Computed values

crystal; symmetry; system; method; result
monoclinic InScSi2O7; C2/c, monoclinic; -; DFT-PBEsol; "hole mass (harmonic mean over directions) 2.622 m_e; energy relative to the C2 order 0.716 meV/atom"
rhombohedral Zr3Si3N8; R3, rhombohedral; -4.5% (0001) biaxial strain, out-of-plane dimension fixed; DFT-PBEsol; "hole mass (harmonic mean over directions) 1.552 m_e; energy relative to the unstrained cell 65.39 meV/atom; mean in-plane stress, positive in tension -22.07 GPa"